Calculated properties

[DFT (PBE)] Sn2HfRuO6 (space group C2/m): magnetization M = 0.20 μ_B/atom
[DFT (PBEsol)] CrWN2 (space group P-3m1), -2% [0001] uniaxial strain (remark: doubtful): density of electronic states g(E) within roughly 0.2 eV on either side of the Fermi level = 0.638 states/eV per atom, Fermi-surface average of v_F = 4.534 10⁵ m/s, E(ε) − E(0) = 8.501 meV/atom, uniaxial tensile stress (negative in compression) = -14.90 GPa
[r2SCAN meta-GGA] GaAlS3 (space group C2/m) (remark: doubtful: it includes the strain energy of another functional's geometry): formation energy = -1.00 eV atom⁻¹
[DFT (PBE)] Y3ScCu4 (space group Im-3m), -3% biaxial strain in the (001) plane: volumetric mass density = 6.009 g/cm^3, average nearest-neighbor distance = 2.941 Å, shortest Y–neighbor distance in the first coordination shell = 2.941 Å, maximum distance from Y to its first-shell neighbors = 2.941 Å, out-of-plane strain normal to (001) = 2.929 %
[DFT (PBEsol)] ScSb3Te6, freestanding sheet (remark: doubtful): electron affinity (EA) = 4.49 eV
[vdW-DF-C09] 1T-tantalum disulphide: density of electronic states g(E) within roughly 0.2 eV on either side of the Fermi level = 0.480 states/eV per atom, Fermi-surface average of v_F = 5.461 10⁵ m/s
[PBE0] ordered AlAs0.5Sb0.5 (space group R3m): calculated energy band gap = 1.72 eV
[DFT (PBE)] lithium nickel dioxide (LiNiO2) (space group P4/mmm): volumetric mass density = 5.029 g/cm^3, average nearest-neighbor distance = 1.920 Å; vs measured: LiNiO2 (rhombohedral CsCl2I type, R-3m): density = 4.81 g/cm³